| Formula | Case | Functional | Remark | Result |
|---|---|---|---|---|
| Sn segregant at the N-terminated Ru(0001)/TiN(111) coincidence interface | 1 solute per 1.01 nm², 16:13 surface unit cell match, twist angle 13.9°, TiN strain 0.3% and 0.3% | DFT (r2SCAN) | not checked against measurements; an idealized interface, with no sites tried inside the TiN | free-surface segregation energy of a solute from a substitutional site in bulk Ru to the TiN fracture surface (negative if bound) -2.48 eV |
| Ag located at the Σ7 (0001) twist grain boundary of hcp Ru | 1 solute atom per 1.33 nm² | DFT (r2SCAN) | not checked against measurements | solute energy at the fracture surface, left in place after cleavage, relative to substitutional solution in bulk Ru (negative = segregates) -1.77 eV |
| molybdenum segregated at the Ru(0001)∥N-terminated wz-AlN(000-1) coincidence interface | 1 solute per 0.76 nm², 4:3 surface unit cell match, twist angle 30°, AlN strain 0.5% and 0.5% | DFT (r2SCAN) | not checked against measurements; an idealized interface, with no sites tried inside the AlN; includes a transfer of charge that parted faces wouldn't have | free-surface segregation energy of a solute from a substitutional site in bulk Ru to the AlN fracture surface (negative if bound) -1.39 eV |
| Ge at the coincidence interface of Ru(0001) with Si-terminated 3C-SiC(111) | one solute atom per 0.76 nm², matched at 4:3 surface cells, rotated by 30°, SiC strained by 1.4% and 1.4% | DFT (r2SCAN) | not checked against measurements; an idealized interface, with no sites tried inside the SiC | E_seg,FS (solute, bulk Ru substitutional site to Ru fracture surface, negative if bound) -1.67 eV |